* ZnTe (F-43m), Pd on Zn's site: DD-RSH-CAM FWHM at 300 K of the luminescence from electron capture by a centre of charge 0 0.25 eV